Q: What does RPBE at r2SCAN's lattice give for B on Ga's site next to Be on Ga's site in wurtzite GaN (space group P63mc) (charge 0, Cs symmetry)?
A: The ⟨d(B–N)⟩ over 3 N neighbors of the defect B is 1.625 Å and the ⟨d(Be–N)⟩ over 3 N neighbors of the defect Be is 1.700 Å.